Computed values

wurtzite GaN co-doped with Ca (4.17% of cation sites) and Ti (4.17% of cation sites), 0 GPa, Ga₄₄Ca₂Ti₂N₄₈ quasirandom supercell, single configuration, one polar domain
functional: r²SCAN
remark: not checked against measurements
e33: 0.82 C/m²
e31: -0.39 C/m²
e15: -0.27 C/m²
clamped-film piezoelectric coefficient e31,f: -0.63 C/m²

wurtzite GaN co-doped with Zn (25% of cation sites) and Hf (25% of cation sites), 0 GPa, Ga₂₄Zn₁₂Hf₁₂N₄₈ quasirandom supercell, single configuration, one polar domain
functional: r²SCAN+rVV10
remark: not checked against measurements
e33: 2.51 C/m²
e31: -0.51 C/m²
e15: -0.27 C/m²
clamped-film piezoelectric coefficient e31,f: -2.01 C/m²

polar orthorhombic (Pca21) ZrO₂, (001) film, +1% biaxial strain, single domain, axis 1 = long axis, axis 3 ∥ P (fluorite reference)
functional: r²SCAN
remark: not checked against measurements
e33: -1.83 C/m²
e31: -2.60 C/m²
e32: -2.04 C/m²
e15: -0.45 C/m²
e24: 0.66 C/m²

wurtzite AlN doped with 16.7% Sc on the cation sites, 0 GPa, Al₄₀Sc₈N₄₈ quasirandom supercell, single configuration, one polar domain
functional: HSE06
e33: 2.01 C/m²
e31: -0.69 C/m²
e15: -0.28 C/m²
clamped-film piezoelectric coefficient e31,f: -1.58 C/m²

wurtzite AlN co-doped with Zn (16.7% of cation sites) and Hf (16.7% of cation sites), (0001) thin film under -3% biaxial strain, one quasirandom Al₃₂Zn₈Hf₈N₄₈ supercell, monodomain state
functional: r²SCAN
remark: not checked against measurements
e33: 1.30 C/m²
e31: -0.76 C/m²
e15: -0.52 C/m²
clamped-film piezoelectric coefficient e31,f: -1.25 C/m²

Ce-alloyed polar Pca2₁ ZrO₂ with Ce on 9.38% of cation sites, zero stress, single Zr₂₉Ce₃O₆₄ SQS, single domain, axis 1 ∥ long axis, axis 3 ∥ P (fluorite reference)
functional: LDA
remark: not checked against measurements
e33: -1.92 C/m²
e31: -0.95 C/m²
e32: -1.60 C/m²
e15: -0.09 C/m²
e24: 0.80 C/m²

HfO₂ (polar orthorhombic Pca2₁) doped with In on 6.25% of the cation sublattice and charge-balanced by vacancies on 1.56% of O sites, (111) thin film under -2% epitaxial strain, equal biaxial, one Hf₃₀In₂O₆₃ SQS supercell, single-domain, Cartesian 1 along the longest lattice vector of the polar cell, 3 along +P with fluorite as the zero of polarization
functional: PBEsol
remark: not checked against measurements
e33: -1.45 C/m²
e31: -1.10 C/m²
e32: -1.27 C/m²
e15: -0.05 C/m²
e24: 0.71 C/m²

Gd–Sc co-doped polar o-phase HfO₂ (Pca2_1) with Gd on 3.12% and Sc on 3.12% of cation sites, compensated by vacancies on 1.56% of O sites, zero stress, single Hf₃₀GdScO₆₃ SQS, single domain, axis 1 ∥ long axis, axis 3 ∥ P (fluorite reference)
functional: r²SCAN
remark: not checked against measurements
e33: -1.17 C/m²
e31: -1.63 C/m²
e32: -1.31 C/m²
e15: -0.26 C/m²
e24: 0.62 C/m²

Hf₀.₅Zr₀.₅O₂ (polar orthorhombic Pca2₁) doped with Ba on 3.12% of the cation sublattice and charge-balanced by vacancies on 1.56% of O sites, (001) thin film under +3% epitaxial strain, equal biaxial, one Zr₁₆Hf₁₅BaO₆₃ SQS supercell, single-domain, Cartesian 1 along the longest lattice vector of the polar cell, 3 along +P with fluorite as the zero of polarization
functional: r²SCAN+rVV10
remark: not checked against measurements
e33: -2.91 C/m²
e31: -5.07 C/m²
e32: -3.02 C/m²
e15: -0.89 C/m²
e24: 0.11 C/m²

wurtzite ZnO doped with 33.3% Be on the cation sites, 0 GPa, Zn₃₂Be₁₆O₄₈ quasirandom supercell, single configuration, one polar domain
functional: PBEsol
remark: not checked against measurements
e33: 1.00 C/m²
e31: -0.52 C/m²
e15: -0.36 C/m²
clamped-film piezoelectric coefficient e31,f: -0.95 C/m²

polar o-phase (Pca21) Hf₀.₇₅Zr₀.₂₅O₂ containing uncompensated O vacancies at a site concentration of 4.69%, zero stress, single Hf₂₄Zr₈O₆₁ SQS, single domain, axis 1 ∥ long axis, axis 3 ∥ P (fluorite reference)
functional: PBEsol
remark: not checked against measurements
e33: -1.67 C/m²
e31: -1.23 C/m²
e32: -1.39 C/m²
e15: -0.17 C/m²
e24: 0.68 C/m²

wurtzite GaN doped with 33.3% Gd on the cation sites, (0001) thin film under -3% biaxial strain, one quasirandom Ga₃₂Gd₁₆N₄₈ supercell, monodomain state
functional: LDA
remark: not checked against measurements
e33: 0.73 C/m²
e31: -0.84 C/m²
e15: -0.73 C/m²
clamped-film piezoelectric coefficient e31,f: -1.18 C/m²

Ca,W-codoped polar orthorhombic Hf₀.₅Zr₀.₅O₂ (Pca2₁) with 6.25% Ca and 6.25% W on the cation sites, zero stress, single Hf₁₄Zr₁₄Ca₂W₂O₆₄ SQS, single domain, axis 1 ∥ long axis, axis 3 ∥ P (fluorite reference)
functional: HSE06
remark: not checked against measurements
e33: -1.50 C/m²
e31: -2.56 C/m²
e32: -1.73 C/m²
e15: -0.39 C/m²
e24: 0.57 C/m²

wurtzite Al₀.₇₅Sc₀.₂₅N co-doped with Zn (4.17% of cation sites) and Hf (4.17% of cation sites), 0 GPa, Al₃₂Sc₁₂Hf₂Zn₂N₄₈ quasirandom supercell, single configuration, one polar domain
functional: r²SCAN+rVV10
remark: not checked against measurements
e33: 2.34 C/m²
e31: -0.71 C/m²
e15: -0.29 C/m²
clamped-film piezoelectric coefficient e31,f: -2.04 C/m²

wurtzite AlN doped with 33.3% Sb on the cation sites, 0 GPa, Al₃₂Sb₁₆N₄₈ quasirandom supercell, single configuration, one polar domain
functional: LDA
remark: not checked against measurements; the gap is narrow, which makes responses unsure; functionals disagree widely
e33: 1.30 C/m²

polar orthorhombic (Pca21) ZrO2 with Y on 12.5% of the cation sites, Ge on 6.25% of the cation sites and compensating vacancies on 3.12% of the O sites, stress-free, one quasi-random Zr26Y4Ge2O62 cell, single domain, axis 1 the long one and 3 along the polarization as counted from fluorite
functional: LDA
remark: not checked against measurements; the polar phase is strongly distorted; functionals disagree widely
e33: -1.22 C/m²

polar orthorhombic (Pca21) Hf0.5Zr0.5O2, (101) film at 0% biaxial strain, one quasi-random Hf16Zr16O64 cell, single domain, axis 1 the long one and 3 along the polarization as counted from fluorite
functional: r²SCAN+rVV10
remark: not checked against measurements
e33: -1.52 C/m²
e31: -1.60 C/m²
e32: -1.65 C/m²
e15: -0.24 C/m²
e24: 0.68 C/m²

ZrO₂ (polar orthorhombic Pca2₁) doped with Sb on 18.8% of the cation sublattice and charge-balanced by vacancies on 4.69% of O sites, zero stress, single Zr₂₆Sb₆O₆₁ SQS, single domain, axis 1 ∥ long axis, axis 3 ∥ P (fluorite reference)
functional: r²SCAN
remark: not checked against measurements
e33: -0.85 C/m²
e31: -1.83 C/m²
e32: -1.29 C/m²
e15: -0.50 C/m²
e24: 0.45 C/m²

wurtzite AlN with a Sc cation site fraction of 25% and every dopant column along c fully occupied, fully relaxed Al₃₆Sc₁₂N₄₈ supercell, single-domain
functional: LDA
e33: 2.41 C/m²
e31: -0.77 C/m²
e15: -0.31 C/m²
clamped-film piezoelectric coefficient e31,f: -2.10 C/m²

wurtzite Al₀.₈₃Sc₀.₁₇N doped with 8.33% Gd on the cation sites, 0 GPa, Al₃₆Sc₈Gd₄N₄₈ quasirandom supercell, single configuration, one polar domain
functional: PBEsol
remark: not checked against measurements
e33: 2.20 C/m²
e31: -0.73 C/m²
e15: -0.33 C/m²
clamped-film piezoelectric coefficient e31,f: -1.91 C/m²

wurtzite GaN co-doped with Mg (8.33% of cation sites) and Ge (8.33% of cation sites), 0 GPa, Ga₄₀Mg₄Ge₄N₄₈ quasirandom supercell, single configuration, one polar domain
functional: PBEsol
remark: not checked against measurements
e33: 0.79 C/m²
e31: -0.43 C/m²
e15: -0.30 C/m²
clamped-film piezoelectric coefficient e31,f: -0.64 C/m²

Ce-alloyed polar Pca2₁ Hf₀.₅Zr₀.₅O₂ with Ce on 12.5% of cation sites, (001) thin film under -2% epitaxial strain, equal biaxial, one Hf₁₄Zr₁₄Ce₄O₆₄ SQS supercell, single-domain, Cartesian 1 along the longest lattice vector of the polar cell, 3 along +P with fluorite as the zero of polarization
functional: LDA
remark: not checked against measurements
e33: -1.05 C/m²
e31: -0.32 C/m²
e32: -1.47 C/m²
e15: 0.13 C/m²
e24: 0.89 C/m²

wurtzite Al₀.₈₃Sc₀.₁₇N doped with 16.7% Ga on the cation sites, 0 GPa, Al₃₂Sc₈Ga₈N₄₈ quasirandom supercell, single configuration, one polar domain
functional: HSE06
remark: not checked against measurements
e33: 1.78 C/m²
e31: -0.64 C/m²
e15: -0.29 C/m²
clamped-film piezoelectric coefficient e31,f: -1.38 C/m²

polar orthorhombic (Pca21) Hf0.5Zr0.5O2 with uncompensated vacancies on 3.12% of the O sites, (001) film at 0% biaxial strain, one quasi-random Hf16Zr16O62 cell, single domain, axis 1 the long one and 3 along the polarization as counted from fluorite
functional: r²SCAN
remark: not checked against measurements
e33: -1.66 C/m²
e31: -1.62 C/m²
e32: -1.58 C/m²
e15: -0.25 C/m²
e24: 0.67 C/m²